We ran r2SCAN on In on Al's site in YAl3N4 (Cm) (an ordered alloy, on the 2a site with 4 N neighbours at a mean 1.96 Å) (remark: this charge state isn't settled) and found that its minimum In–N interatomic distance in charge state +1 is 2.13 Å and its In off-site displacement, q = +1 is 0.07 Å.